Crystal; Case; Method; Remark; Segregation energy from a substitutional site in bulk RuAl (negative if bound) [eV]
Ni substituting for Ru at the coincidence interface of RuAl(110) with Ti-terminated TiN(111); solute at the most compressed of the Ru sites, 1.64 nm² of interface per solute, matching 13:21 surface unit cells, rotated 11.3°, TiN at 1.7% and -1.2% strain; DFT (r2SCAN); "not checked against measurements; an idealized interface, with no sites tried inside the TiN"; -0.02
Al-for-Ru substitution at the Σ5 (310)[001] symmetric tilt grain boundary in RuAl of CsCl type; occupying an Ru lattice site 2.5 Å away from the interface plane, one antisite in 0.84 nm²; DFT (r2SCAN); not checked against measurements; 0.57